Relaxed structures from a DFT study of interstitial H near the interface of nitrided SiO2 on Si(110)

They can include metastable forms and reference structures, such as a clean host or a free molecule. Learned potentials proposed many of the starting structures, and made any amorphous part.

A periodic cell (H5N8O68Si155, net moment 1 μB), relaxed in r2SCAN:
236
Lattice="10.8886 0 0 0 11.5491 0 -0.726 -0.4287 31.4864" pbc="T T T"
Si 1.325 7.769 0.542
Si 2.54 5.643 0.687
Si 7.752 1.772 0.866
Si 7.964 5.515 0.935
Si 6.673 7.492 0.918
Si 2.81 9.531 0.883
Si 6.54 11.338 0.925
Si 7.961 9.452 1.022
Si 1.249 11.347 0.976
Si 2.353 1.886 1.072
Si 1.083 3.858 1.085
Si 6.505 3.7 1.155
Si 10.779 7.613 2.601
Si 9.324 1.777 2.696
Si 3.831 5.711 2.733
Si 9.349 5.714 2.814
Si 5.302 7.538 2.842
Si 3.791 1.771 2.943
Si 10.605 3.751 2.925
Si 3.962 9.474 2.893
Si 9.357 9.494 2.892
Si 5.219 11.426 2.867
Si 10.73 11.412 2.871
Si 5.104 3.736 2.972
Si 1.136 7.588 4.646
Si 7.976 1.808 4.67
Si 2.488 5.671 4.682
Si 7.975 5.682 4.746
Si 2.513 9.489 4.747
Si 1.147 3.727 4.786
Si 6.61 3.744 4.772
Si 6.611 7.577 4.782
Si 7.973 9.496 4.793
Si 1.153 11.419 4.813
Si 6.625 11.437 4.751
Si 2.489 1.793 4.864
Si 9.319 1.813 6.63
Si 3.869 5.659 6.619
Si 10.678 7.586 6.612
Si 3.897 1.811 6.734
Si 5.25 3.742 6.691
Si 10.679 3.736 6.695
Si 9.326 5.661 6.675
Si 5.229 7.58 6.679
Si 3.878 9.508 6.672
Si 9.315 9.504 6.717
Si 5.249 11.428 6.682
Si 10.666 11.426 6.71
Si 1.155 7.59 8.55
Si 1.154 -0.111 8.615
Si 2.524 1.809 8.644
Si 7.958 1.808 8.568
Si 1.161 3.735 8.6
Si 6.604 3.741 8.604
Si 2.515 5.662 8.554
Si 7.965 5.665 8.602
Si 6.593 7.583 8.602
Si 2.516 9.516 8.59
Si 7.956 9.505 8.632
Si 6.598 11.43 8.617
Si -0.208 -0.113 10.529
Si 5.236 -0.117 10.549
Si 9.327 1.811 10.497
Si -0.204 3.734 10.51
Si 5.232 3.739 10.51
Si 3.876 5.667 10.481
Si 9.334 5.669 10.524
Si -0.202 7.593 10.494
Si 5.227 7.59 10.512
Si 3.875 9.515 10.511
Si 9.326 9.514 10.545
Si 3.886 1.81 10.564
Si 1.156 -0.107 12.45
Si 7.956 1.81 12.414
Si 1.161 3.733 12.421
Si 6.603 3.74 12.412
Si 2.517 5.668 12.403
Si 7.955 5.677 12.44
Si 1.156 7.596 12.424
Si 6.594 7.603 12.426
Si 2.524 9.52 12.441
Si 6.6 -0.105 12.484
Si 2.528 1.802 12.489
Si 7.964 9.515 12.477
Si 9.295 1.794 14.345
Si -0.264 3.728 14.281
Si 5.22 3.722 14.301
Si 3.917 5.675 14.292
Si -0.218 7.6 14.35
Si 5.246 7.619 14.348
Si -0.215 -0.106 14.362
Si 3.888 1.79 14.431
Si 9.316 5.672 14.363
Si 9.329 9.53 14.409
Si 3.91 9.556 14.355
Si 5.295 -0.107 14.467
Si 1.123 3.742 16.141
Si 6.577 3.699 16.193
Si 2.499 5.637 16.152
Si 1.279 7.636 16.178
Si 6.673 7.641 16.227
Si 1.071 -0.118 16.32
Si 2.427 1.819 16.304
Si 7.955 1.804 16.291
Si 7.898 5.65 16.261
Si 2.55 9.595 16.258
Si 8.065 9.527 16.402
Si 6.61 -0.15 16.469
Si 3.936 5.652 17.964
Si 9.404 5.705 18.034
Si -0.094 7.571 18.026
Si 5.226 7.579 18.016
Si 5.231 3.722 18.09
Si -0.164 3.79 18.06
Si 3.748 1.794 18.231
Si 9.317 1.897 18.202
Si 3.813 9.408 18.227
Si 5.098 -0.083 18.337
Si -0.261 -0.044 18.293
Si 9.43 9.443 18.378
O 6.339 4.02 19.321
O 0.917 4.074 19.32
H 8.464 1.966 19.423
O 3.171 5.831 19.447
H 1.314 6.243 19.383
O 5.924 7.481 19.508
O 2.775 8.908 19.458
O 0.719 0.212 19.595
O 9.041 5.924 19.669
N 0.714 7.006 19.732
O 8.557 9.07 19.74
O 5.627 0.414 19.883
N 3.153 1.428 19.901
Si 1.655 1.034 20.611
Si 1.913 8.105 20.563
Si 10.212 6.282 20.74
Si 4.607 1.294 20.837
Si 1.028 3.902 20.938
Si 6.004 4.034 20.911
O 4.95 2.85 21.133
Si 3.456 5.668 21.05
Si 5.915 7.141 21.077
O 0.869 2.329 21.244
N 5.189 5.545 21.338
Si 8.523 8.486 21.254
O 1.079 9.222 21.373
O 2.486 4.429 21.463
O 7.436 7.322 21.532
N -0.258 4.864 21.607
O 9.859 7.606 21.591
O 7.338 3.568 21.722
N 2.834 7.159 21.705
O 1.98 0.102 21.881
O 5.151 8.294 21.934
O 8.318 9.766 22.19
O 4.639 0.657 22.316
O 8.247 0.91 22.348
Si 1.675 10.218 22.512
Si 7.795 2.425 22.81
Si 3.804 8.128 22.815
O 3.044 9.533 23.047
Si 8.035 11.027 23.143
Si 9.989 4.505 23.19
O 9.158 3.107 23.399
O 8.976 5.685 23.63
Si 5.49 0.75 23.692
O 6.461 2.098 23.735
O 0.611 10.408 23.672
O 6.515 11.035 23.714
O 0.473 4.481 24.056
O 4.205 7.57 24.279
O 9.025 10.855 24.399
O 6.734 6.853 24.509
O 4.4 0.658 24.892
Si 8.149 6.179 24.946
Si -0.358 10.619 24.924
Si 5.324 6.973 25.302
Si 0.922 5.188 25.438
O 0.784 6.823 25.392
O 0.046 0.405 25.746
O 4.822 5.509 25.7
O 9.04 7.318 25.66
O 2.39 4.636 25.834
H 7.879 5.043 25.835
O -0.203 9.306 25.86
Si -0.372 7.721 26.157
Si 4.127 -0.089 26.308
O 4.954 10.093 26.294
O -0.25 4.756 26.469
Si 3.825 4.672 26.628
O 5.555 7.724 26.727
O 2.598 11.05 26.709
O 4.634 3.276 26.83
Si -0.441 0.8 27.242
O 8.964 0.15 27.381
Si 5.615 9.174 27.438
O 4.723 0.8 27.506
O -0.457 2.382 27.478
O 7.136 9.681 27.644
O -0.279 7.437 27.744
Si -0.198 3.93 27.845
Si 4.84 2.285 28.103
O 3.571 5.316 28.094
Si 1.885 10.726 28.148
O 0.608 0.148 28.296
O 1.471 9.184 28.397
Si 8.201 10.657 28.358
O 1.262 4.161 28.474
O 9.592 4.537 28.859
O 4.795 9.21 28.86
O 6.203 2.277 28.972
Si 0.686 7.87 28.969
O 9.342 9.718 29.008
O 3.631 2.694 29.073
Si 2.314 5.21 29.128
O 1.761 6.71 29.239
O 2.954 11.043 29.336
O 7.442 -0.013 29.477
O 8.602 2.382 29.782
Si 7.256 1.521 29.982
Si 3.988 9.996 30.05
Si 9.125 3.838 30.243
H 2.724 0.968 30.527
N -0.119 8.014 30.495
Si 9.665 9.336 30.544
Si 3.435 3.097 30.63
N 2.641 4.64 30.708
O 8.062 4.79 31
O 3.107 9.047 31.034
O 4.972 10.875 30.974
N 2.636 1.725 31.198
O -0.495 3.529 31.167
H 5.073 7.099 31.195
O 8.266 8.94 31.224
O -0.565 10.656 31.229
O 4.888 3.355 31.265

A periodic cell (H5N8O68Si155, charge -1), relaxed in r2SCAN:
236
Lattice="10.8886 0 0 0 11.5491 0 -0.726 -0.4287 31.4864" pbc="T T T"
Si 1.323 7.761 0.522
Si 2.54 5.635 0.673
Si 7.749 1.764 0.856
Si 7.958 5.506 0.922
Si 6.665 7.484 0.909
Si 2.806 9.524 0.871
Si 6.537 11.331 0.912
Si 7.957 9.442 1.008
Si 1.242 11.338 0.965
Si 2.344 1.879 1.058
Si 6.5 3.69 1.146
Si 1.078 3.854 1.072
Si 10.776 7.605 2.582
Si 9.318 1.769 2.687
Si 3.824 5.702 2.723
Si 9.343 5.706 2.801
Si 5.294 7.531 2.833
Si 3.783 1.763 2.93
Si 10.6 3.744 2.913
Si 3.953 9.467 2.884
Si 9.351 9.485 2.881
Si 5.214 11.418 2.856
Si 10.725 11.404 2.862
Si 5.098 3.728 2.962
Si 1.128 7.579 4.63
Si 7.971 1.797 4.661
Si 2.481 5.662 4.671
Si 7.968 5.672 4.734
Si 2.505 9.48 4.74
Si 6.616 11.428 4.742
Si 1.139 3.718 4.774
Si 6.603 3.734 4.762
Si 6.604 7.568 4.773
Si 7.967 9.488 4.784
Si 1.144 11.409 4.807
Si 2.482 1.784 4.853
Si 9.309 1.8 6.625
Si 3.86 5.646 6.611
Si 10.671 7.576 6.597
Si 3.885 1.798 6.727
Si 5.245 3.729 6.684
Si 10.672 3.725 6.685
Si 9.315 5.649 6.665
Si 5.223 7.57 6.672
Si 3.866 9.496 6.668
Si 9.304 9.491 6.709
Si 5.242 11.417 6.672
Si 10.659 11.414 6.704
Si 2.507 5.648 8.55
Si 1.143 7.573 8.533
Si 2.512 1.794 8.638
Si 7.949 1.794 8.566
Si 1.151 3.72 8.592
Si 6.593 3.726 8.602
Si 7.955 5.652 8.597
Si 6.581 7.567 8.599
Si 2.505 9.498 8.591
Si 7.943 9.491 8.628
Si 1.143 11.421 8.615
Si 6.587 11.417 8.611
Si -0.213 -0.132 10.537
Si 5.224 -0.132 10.546
Si 9.316 1.792 10.496
Si -0.213 3.721 10.502
Si 5.22 3.721 10.51
Si 3.859 5.648 10.485
Si 9.315 5.651 10.523
Si -0.208 7.577 10.476
Si 5.217 7.574 10.514
Si 3.856 9.497 10.525
Si 9.31 9.495 10.547
Si 3.866 1.792 10.562
Si 7.945 1.787 12.415
Si 1.146 3.712 12.418
Si 6.585 3.711 12.416
Si 2.5 5.65 12.41
Si 7.931 5.651 12.442
Si 1.142 7.579 12.406
Si 6.579 7.582 12.434
Si 1.145 -0.133 12.465
Si 6.585 -0.127 12.478
Si 2.51 1.784 12.492
Si 2.517 9.5 12.468
Si 7.948 9.5 12.481
Si 9.284 1.768 14.349
Si -0.276 3.709 14.281
Si 5.213 3.707 14.319
Si 3.894 5.651 14.309
Si -0.242 7.567 14.308
Si -0.223 -0.136 14.381
Si 3.865 1.772 14.436
Si 9.29 5.644 14.364
Si 5.234 7.594 14.36
Si 3.888 9.533 14.403
Si 9.307 9.503 14.413
Si 5.271 -0.123 14.452
Si 1.108 3.721 16.138
Si 1.207 7.603 16.127
Si 6.594 3.714 16.199
Si 2.458 5.632 16.151
Si 6.684 7.592 16.219
Si 2.39 1.785 16.305
Si 7.945 1.8 16.294
Si 7.971 5.642 16.324
Si 2.523 9.531 16.317
Si 1.053 -0.166 16.359
Si 6.602 -0.153 16.446
Si 8.019 9.507 16.404
Si 3.902 5.643 17.968
Si 9.572 5.853 18.04
Si 5.234 7.543 18.009
Si 5.203 3.714 18.068
Si -0.173 3.83 18.059
Si 3.728 1.772 18.226
Si 9.327 1.922 18.192
Si 0.2 7.796 18.216
Si -0.314 -0.056 18.336
Si 5.084 -0.102 18.324
Si 3.833 9.369 18.289
H 1.165 9.011 18.436
Si 9.392 9.401 18.363
O 0.956 3.967 19.285
O 6.291 4.005 19.31
H 8.438 2.002 19.388
O 3.231 5.819 19.463
O 5.934 7.42 19.495
O 0.681 0.225 19.627
O 9.124 6.006 19.656
O 3.061 8.878 19.676
O 8.541 9.034 19.743
N 0.737 7.087 19.801
O 5.626 0.409 19.858
N 3.143 1.402 19.894
Si 1.639 1.045 20.629
Si 1.93 8.073 20.567
Si 10.33 6.37 20.711
Si 4.604 1.273 20.826
Si 1.04 3.913 20.906
Si 5.983 4.02 20.905
O 4.943 2.822 21.14
Si 3.448 5.664 21.064
Si 5.922 7.103 21.073
O 0.874 2.342 21.272
Si 8.529 8.44 21.257
N 5.191 5.52 21.364
O 1.154 9.247 21.39
O 2.502 4.403 21.455
O 7.441 7.273 21.526
N -0.231 4.888 21.575
O 7.334 3.544 21.686
O 9.852 7.599 21.678
N 2.839 7.132 21.764
O 2.002 0.133 21.908
O 5.184 8.262 21.942
O 8.274 9.736 22.176
O 4.674 0.621 22.302
O 8.244 0.89 22.321
Si 1.749 10.226 22.515
Si 7.808 2.414 22.772
Si 3.827 8.116 22.808
Si 10.006 4.504 23.127
O 3.122 9.552 23.059
Si 8.046 11.006 23.117
O 9.176 3.098 23.345
O 8.988 5.658 23.632
Si 5.517 0.742 23.677
O 6.48 2.093 23.72
O 0.71 10.399 23.714
O 6.546 11.034 23.748
O 0.471 4.464 24.041
O 4.223 7.578 24.295
O 9.075 10.844 24.348
O 6.749 6.837 24.518
O 4.42 0.659 24.883
Si 8.164 6.154 24.935
Si -0.322 10.608 24.9
Si 5.337 6.966 25.295
Si 0.92 5.178 25.407
O 0.792 6.814 25.385
O 0.049 0.396 25.746
O 4.83 5.502 25.705
O 9.046 7.297 25.663
O 2.386 4.626 25.83
H 7.889 5.028 25.837
O -0.205 9.301 25.863
Si -0.366 7.713 26.138
Si 4.134 -0.094 26.286
O 4.942 10.077 26.29
O -0.242 4.75 26.458
Si 3.822 4.665 26.611
O 5.567 7.707 26.734
O 2.601 11.06 26.701
O 4.626 3.265 26.822
Si -0.442 0.792 27.231
O 8.958 0.154 27.383
Si 5.612 9.161 27.427
O 4.733 0.784 27.499
O -0.456 2.373 27.483
O 7.128 9.681 27.641
O -0.267 7.43 27.732
Si -0.2 3.925 27.827
Si 4.839 2.272 28.086
O 3.569 5.299 28.088
Si 1.886 10.726 28.133
O 0.603 0.136 28.293
Si 8.197 10.653 28.347
O 1.483 9.181 28.394
O 1.25 4.156 28.483
O 9.583 4.53 28.843
O 4.796 9.202 28.857
O 6.201 2.271 28.964
Si 0.694 7.864 28.951
O 9.336 9.711 28.998
O 3.631 2.674 29.065
Si 2.312 5.204 29.116
O 1.77 6.707 29.244
O 2.951 11.041 29.33
O 7.444 -0.023 29.48
O 8.601 2.374 29.783
Si 7.253 1.514 29.97
Si 3.986 9.993 30.036
Si 9.119 3.836 30.226
H 2.715 0.96 30.513
N -0.117 8.008 30.48
Si 9.662 9.325 30.529
Si 3.431 3.086 30.616
N 2.643 4.631 30.699
O 8.053 4.785 30.986
O 3.109 9.047 31.031
O 4.967 10.874 30.966
N 2.629 1.716 31.187
O -0.502 3.537 31.158
H 5.064 7.09 31.188
O 8.267 8.922 31.217
O -0.576 10.646 31.224
O 4.883 3.34 31.258

A periodic cell (H5N8O68Si155, charge -1), relaxed in r2SCAN:
236
Lattice="10.8886 0 0 0 11.5491 0 -0.726 -0.4287 31.4864" pbc="T T T"
Si 1.326 7.77 0.54
Si 2.542 5.644 0.689
Si 7.75 1.77 0.869
Si 7.965 5.513 0.939
Si 6.673 7.49 0.924
Si 2.812 9.53 0.883
Si 6.54 11.335 0.926
Si 7.962 9.45 1.028
Si 1.25 11.346 0.977
Si 2.354 1.887 1.073
Si 1.084 3.859 1.086
Si 6.505 3.699 1.161
Si 10.783 7.613 2.602
Si 9.324 1.777 2.699
Si 3.831 5.711 2.737
Si 9.351 5.713 2.814
Si 5.303 7.538 2.848
Si 3.791 1.771 2.945
Si 10.607 3.751 2.926
Si 3.961 9.474 2.896
Si 9.359 9.493 2.898
Si 5.221 11.426 2.87
Si 10.733 11.413 2.876
Si 5.105 3.736 2.978
Si 7.979 1.807 4.674
Si 2.49 5.672 4.687
Si 7.979 5.681 4.748
Si 1.137 7.589 4.651
Si 1.149 3.727 4.787
Si 6.612 3.744 4.777
Si 6.613 7.577 4.789
Si 2.515 9.49 4.753
Si 7.976 9.497 4.801
Si 1.154 11.419 4.82
Si 6.626 11.437 4.756
Si 2.492 1.794 4.868
Si 9.32 1.814 6.638
Si 3.871 5.658 6.626
Si 10.681 7.585 6.62
Si 3.898 1.811 6.741
Si 5.257 3.743 6.702
Si 10.682 3.739 6.696
Si 9.322 5.66 6.68
Si 5.234 7.581 6.689
Si 3.878 9.507 6.68
Si 9.316 9.502 6.725
Si 5.253 11.428 6.688
Si 10.669 11.427 6.717
Si 1.157 -0.111 8.626
Si 7.96 1.812 8.579
Si 1.161 3.735 8.605
Si 6.608 3.746 8.62
Si 2.52 5.661 8.565
Si 7.977 5.667 8.619
Si 1.154 7.584 8.562
Si 6.594 7.576 8.616
Si 2.514 9.511 8.6
Si 7.955 9.5 8.643
Si 6.604 11.43 8.623
Si 2.525 1.811 8.652
Si -0.207 -0.115 10.542
Si 9.328 1.812 10.508
Si -0.206 3.745 10.512
Si 5.247 3.742 10.536
Si 3.875 5.663 10.499
Si -0.204 7.58 10.505
Si 5.24 7.586 10.537
Si 3.877 9.508 10.523
Si 5.237 -0.119 10.554
Si 3.89 1.812 10.569
Si 9.308 5.665 10.564
Si 9.325 9.505 10.561
Si 7.944 1.809 12.418
Si 1.159 3.72 12.423
Si 6.636 3.771 12.428
Si 2.508 5.666 12.42
Si 1.152 7.6 12.437
Si 6.629 7.554 12.438
Si 2.524 9.52 12.449
Si 1.155 -0.114 12.464
Si 6.605 -0.118 12.482
Si 2.529 1.795 12.493
Si 7.955 9.501 12.485
Si 8.048 5.67 12.566
Si 9.284 1.773 14.345
Si -0.25 3.675 14.288
Si 5.224 3.715 14.303
Si 3.911 5.663 14.313
Si 5.254 7.61 14.343
Si -0.22 -0.114 14.377
Si 3.891 1.776 14.434
Si -0.192 7.636 14.377
Si 3.913 9.545 14.36
Si 9.325 9.528 14.411
Si 5.301 -0.119 14.463
Si 9.469 5.66 14.678
Si 1.122 3.704 16.149
Si 2.468 5.621 16.149
H 10.39 5.625 16.085
Si 6.555 3.693 16.21
Si 1.276 7.63 16.217
Si 6.649 7.647 16.239
Si 1.082 -0.136 16.337
Si 2.433 1.797 16.31
Si 7.947 1.804 16.297
Si 7.833 5.652 16.343
Si 2.557 9.575 16.269
Si 8.073 9.514 16.424
Si 6.624 -0.161 16.475
Si 3.908 5.647 17.959
Si 9.454 5.722 18.028
Si 5.194 7.581 18.019
Si 5.199 3.713 18.091
Si -0.155 3.782 18.069
Si 0.007 7.526 18.148
Si 3.743 1.778 18.245
Si 9.323 1.888 18.198
Si -0.269 -0.055 18.315
Si 3.79 9.407 18.263
Si 5.097 -0.089 18.356
Si 9.483 9.391 18.387
O 0.947 3.97 19.308
O 6.301 4.008 19.323
H 8.448 1.946 19.405
O 3.196 5.832 19.439
O 5.923 7.467 19.492
O 2.748 8.946 19.48
O 0.705 0.237 19.618
O 9.077 5.935 19.678
N 0.66 7.104 19.768
O 8.616 9.043 19.762
O 5.635 0.41 19.897
N 3.152 1.411 19.913
Si 1.845 8.084 20.542
Si 1.648 1.05 20.638
Si 10.278 6.339 20.714
Si 4.608 1.289 20.847
Si 1.041 3.914 20.926
Si 5.982 4.041 20.916
Si 3.435 5.687 21.034
Si 5.909 7.135 21.065
O 4.945 2.841 21.157
O 0.887 2.343 21.293
N 5.178 5.55 21.345
Si 8.541 8.454 21.276
O 1.092 9.239 21.413
O 2.501 4.428 21.46
O 7.422 7.313 21.528
N -0.232 4.885 21.593
O 7.326 3.571 21.714
N 2.821 7.172 21.699
O 9.833 7.565 21.699
O 1.987 0.12 21.907
O 5.151 8.299 21.914
O 8.291 9.752 22.192
O 4.654 0.645 22.326
O 8.234 0.905 22.331
Si 1.707 10.225 22.525
Si 7.8 2.429 22.789
Si 3.8 8.13 22.786
Si 10.002 4.508 23.148
O 3.082 9.551 23.06
Si 8.038 11.023 23.13
O 9.173 3.102 23.362
O 8.979 5.66 23.646
Si 5.507 0.756 23.695
O 6.476 2.104 23.738
O 0.676 10.413 23.724
O 6.532 11.043 23.745
O 0.468 4.472 24.058
O 4.21 7.565 24.259
O 9.053 10.865 24.373
O 6.738 6.843 24.512
O 4.414 0.676 24.902
Si 8.15 6.16 24.945
Si -0.345 10.62 24.922
Si 5.32 6.974 25.281
Si 0.913 5.186 25.426
O 0.78 6.822 25.399
O 4.815 5.513 25.702
O 9.032 7.3 25.676
O 0.043 0.403 25.765
O 2.38 4.635 25.845
H 7.866 5.036 25.846
O -0.225 9.307 25.875
Si -0.381 7.719 26.155
Si 4.129 -0.078 26.305
O 4.945 10.099 26.299
O -0.25 4.756 26.474
Si 3.819 4.677 26.623
O 5.547 7.726 26.715
O 2.598 11.068 26.718
O 4.629 3.281 26.834
Si -0.445 0.799 27.252
O 8.955 0.158 27.398
Si 5.607 9.17 27.43
O 4.726 0.801 27.516
O -0.457 2.38 27.498
O 7.127 9.681 27.649
O -0.277 7.438 27.748
Si -0.2 3.932 27.845
Si 4.841 2.289 28.101
O 3.568 5.314 28.098
Si 1.884 10.732 28.151
O 0.602 0.144 28.311
O 1.476 9.188 28.402
Si 8.192 10.657 28.361
O 1.253 4.164 28.491
O 9.585 4.537 28.861
O 4.791 9.206 28.859
O 6.204 2.284 28.976
Si 0.688 7.872 28.965
O 9.333 9.718 29.014
O 3.634 2.695 29.078
Si 2.312 5.213 29.129
O 1.764 6.714 29.25
O 2.952 11.045 29.344
O 7.433 -0.016 29.487
O 8.604 2.376 29.794
Si 7.252 1.521 29.984
Si 3.988 9.994 30.048
Si 9.123 3.837 30.243
H 2.727 0.972 30.528
N -0.117 8.016 30.496
Si 9.664 9.335 30.546
Si 3.436 3.1 30.632
N 2.644 4.643 30.712
O 8.057 4.787 31.001
O 3.11 9.046 31.038
O 4.972 10.87 30.977
N 2.639 1.727 31.202
O -0.496 3.536 31.17
H 5.075 7.098 31.2
O 8.269 8.934 31.233
O -0.569 10.655 31.235
O 4.888 3.357 31.272

A periodic cell (H5N8O68Si155, charge -1), relaxed in r2SCAN:
236
Lattice="10.8886 0 0 0 11.5491 0 -0.726 -0.4287 31.4864" pbc="T T T"
Si 1.327 7.775 0.535
Si 2.547 5.65 0.688
Si 7.755 1.785 0.873
Si 7.955 5.528 0.931
Si 6.665 7.506 0.915
Si 2.807 9.542 0.885
Si 6.544 11.352 0.926
Si 7.961 9.461 1.009
Si 1.243 11.354 0.974
Si 2.344 1.896 1.066
Si 1.08 3.873 1.082
Si 6.502 3.709 1.154
Si 10.779 7.624 2.581
Si 9.324 1.79 2.699
Si 3.83 5.723 2.733
Si 9.344 5.727 2.805
Si 5.298 7.552 2.84
Si 3.785 1.784 2.935
Si 10.603 3.766 2.922
Si 3.957 9.488 2.894
Si 9.354 9.503 2.88
Si 5.217 11.44 2.864
Si 10.727 11.423 2.869
Si 5.1 3.748 2.969
Si 1.128 7.602 4.627
Si 7.974 1.819 4.67
Si 2.482 5.686 4.678
Si 7.971 5.694 4.74
Si 2.507 9.501 4.746
Si 6.62 11.449 4.748
Si 1.142 3.741 4.783
Si 6.606 3.755 4.767
Si 6.606 7.59 4.78
Si 7.97 9.508 4.782
Si 1.147 11.43 4.812
Si 2.483 1.806 4.857
Si 9.315 1.823 6.631
Si 3.862 5.669 6.617
Si 10.674 7.598 6.588
Si 3.887 1.82 6.729
Si 10.674 3.749 6.692
Si 5.245 3.751 6.686
Si 9.316 5.673 6.671
Si 5.224 7.592 6.678
Si 3.87 9.518 6.672
Si 9.308 9.513 6.703
Si 5.244 11.44 6.676
Si 10.662 11.435 6.707
Si 1.142 7.594 8.521
Si 1.147 -0.105 8.619
Si 6.591 -0.11 8.612
Si 2.513 1.819 8.639
Si 7.952 1.816 8.567
Si 1.154 3.746 8.598
Si 6.597 3.747 8.601
Si 2.51 5.674 8.555
Si 7.954 5.675 8.6
Si 6.582 7.59 8.605
Si 2.505 9.518 8.592
Si 7.945 9.51 8.619
Si -0.209 7.597 10.446
Si -0.22 -0.116 10.533
Si 5.225 -0.11 10.544
Si 9.32 1.817 10.497
Si 5.227 3.748 10.509
Si -0.216 3.75 10.507
Si 3.862 5.672 10.492
Si 9.313 5.679 10.523
Si 5.223 7.597 10.524
Si 3.859 9.518 10.525
Si 9.307 9.511 10.534
Si 3.871 1.819 10.558
Si 7.946 1.813 12.414
Si 1.143 3.745 12.421
Si 6.601 3.743 12.41
Si 2.492 5.686 12.404
Si 1.111 7.599 12.381
Si 6.594 7.612 12.441
Si 2.503 9.508 12.447
Si 1.14 -0.117 12.455
Si 6.59 -0.104 12.471
Si 2.489 1.808 12.47
Si 7.953 5.681 12.459
Si 7.966 9.531 12.478
Si -0.287 3.741 14.288
Si 5.195 3.711 14.288
Si 3.905 5.671 14.298
Si -0.238 -0.115 14.361
Si 5.252 -0.089 14.427
Si 3.842 1.79 14.401
Si 9.279 1.792 14.352
Si 9.296 5.689 14.404
Si -0.216 7.61 14.368
Si 5.249 7.618 14.375
Si 9.307 9.518 14.431
Si 3.896 9.551 14.363
Si 1.113 3.743 16.142
Si 1.335 7.618 16.108
Si 6.547 3.69 16.176
Si 2.517 5.622 16.176
Si 6.691 7.635 16.246
Si 1.058 -0.122 16.326
Si 2.405 1.817 16.298
Si 7.923 1.801 16.287
Si 7.883 5.62 16.31
Si 2.545 9.589 16.284
Si 6.558 -0.136 16.423
Si 8.025 9.556 16.42
Si 10.242 7.688 17.193
Si 3.956 5.636 17.993
Si 5.229 7.573 18.029
Si 5.228 3.696 18.088
Si -0.151 3.804 18.075
Si 9.426 5.724 18.052
Si 3.734 1.781 18.231
Si 9.316 1.909 18.186
Si 5.074 -0.093 18.327
Si -0.269 -0.035 18.308
Si 3.792 9.382 18.277
Si 9.391 9.465 18.372
H 1.165 6.445 19.185
O 0.944 4.015 19.324
O 6.335 3.976 19.323
H 8.455 1.982 19.402
O 3.249 5.82 19.481
O 5.921 7.487 19.527
O 2.808 8.895 19.533
O 0.718 0.228 19.608
O 9.141 5.979 19.673
O 8.659 9.039 19.79
O 5.636 0.419 19.857
N 3.161 1.422 19.907
N 0.816 6.947 19.989
Si 1.664 1.039 20.628
Si 1.939 8.056 20.638
Si 4.622 1.282 20.833
Si 10.317 6.308 20.768
Si 6.018 4.013 20.918
Si 1.041 3.912 20.951
Si 3.484 5.676 21.086
Si 5.959 7.117 21.092
O 4.96 2.832 21.159
O 0.903 2.332 21.279
Si 8.582 8.426 21.289
N 5.231 5.524 21.363
O 2.495 4.447 21.49
O 7.493 7.248 21.505
O 1.146 9.196 21.477
N -0.277 4.818 21.62
O 7.359 3.527 21.713
O 9.891 7.563 21.712
N 2.954 7.176 21.777
O 2.014 0.104 21.889
O 5.279 8.29 21.997
O 8.299 9.705 22.22
O 4.689 0.615 22.303
O 8.246 0.868 22.334
Si 1.772 10.222 22.551
Si 7.811 2.388 22.801
Si 3.909 8.155 22.843
O 3.171 9.58 23.063
Si 8.059 10.989 23.142
Si 9.995 4.457 23.185
O 9.169 3.053 23.413
Si 5.52 0.72 23.687
O 6.48 2.071 23.738
O 8.981 5.618 23.681
O 0.756 10.432 23.758
O 6.554 11.013 23.761
O 0.476 4.441 24.073
O 4.265 7.623 24.337
O 9.099 10.846 24.365
O 6.769 6.837 24.55
O 4.418 0.637 24.885
Si -0.3 10.624 24.93
Si 8.179 6.154 24.982
Si 5.362 6.98 25.335
Si 0.931 5.179 25.427
O 0.809 6.816 25.385
O 4.831 5.52 25.721
O 9.071 7.314 25.667
O 0.056 0.416 25.771
O 2.396 4.628 25.847
H 7.9 5.055 25.915
O -0.178 9.309 25.879
Si -0.341 7.721 26.15
Si 4.134 -0.096 26.3
O 4.936 10.071 26.314
O -0.238 4.771 26.477
Si 3.832 4.675 26.631
O 2.599 11.07 26.713
O 4.641 3.277 26.833
O 5.598 7.713 26.774
Si -0.434 0.816 27.257
O 8.965 0.179 27.402
O 4.738 0.795 27.498
O -0.445 2.397 27.502
Si 5.623 9.173 27.456
O -0.241 7.433 27.741
O 7.134 9.712 27.652
Si -0.195 3.949 27.85
Si 4.846 2.279 28.097
O 3.58 5.312 28.104
Si 1.891 10.743 28.151
O 0.611 0.158 28.315
O 1.487 9.199 28.408
Si 8.208 10.674 28.366
O 1.256 4.185 28.499
O 9.584 4.554 28.857
O 4.809 9.215 28.884
O 6.206 2.273 28.973
Si 0.707 7.879 28.967
O 9.349 9.723 29.001
O 3.635 2.685 29.07
Si 2.324 5.224 29.135
O 1.793 6.732 29.26
O 2.964 11.058 29.337
O 7.46 -0.008 29.504
O 8.603 2.396 29.791
Si 7.26 1.53 29.99
Si 3.993 10.012 30.056
Si 9.119 3.858 30.24
H 2.714 0.975 30.521
N -0.112 8.02 30.489
Si 9.667 9.336 30.536
Si 3.436 3.098 30.624
N 2.655 4.646 30.713
O 8.049 4.806 30.993
O 3.111 9.068 31.044
O 4.971 10.9 30.979
N 2.624 1.733 31.191
O -0.501 3.561 31.168
H 5.066 7.111 31.191
O 8.264 8.938 31.21
O -0.573 10.658 31.231
O 4.891 3.343 31.26
